{"compound": "SnAl5W2Hf4", "space_group": "P2/m", "system": "well-separated dopants", "method": "TPSS", "density of states within about 0.4 eV of the Fermi level [states/eV per atom]": 0.615}
{"compound": "Ca2W2N5", "space_group": "C2/m", "system": "(001) surface, 5.7 Å film", "method": "r²SCAN", "work function [eV]": 2.32}
{"compound": "Al3GaLa", "space_group": "I4mm", "method": "LDA", "remark": "doubtful: it includes the strain energy of another functional's geometry", "energy of formation [eV/atom]": -0.44}
{"compound": "Al2Ga4AsP5", "space_group": "P1", "method": "r²SCAN", "hole mass (harmonic mean over directions) [m_e]": 0.323, "median energy of the optical transitions [eV]": 4.903, "energy of mixing from Ga6AsP5 and Al6AsP5 in the R3 structure [meV/atom]": 1.990}